Computed values

We ran PET-OMAD-S (machine-learned potential) on Si5Ge6C in Pm, no. 6 and found that its Voigt–Reuss–Hill shear modulus is 49.42 GPa, its aggregate Young's modulus Y (VRH) is 123.8 GPa, its Poisson's ratio (Hill) is 0.253, its empirical-model Hv is 7.463 GPa, its speed of sound (longitudinal, polycrystalline) is 5.979 km/s and its speed of sound (shear waves, polycrystal) is 3.439 km/s.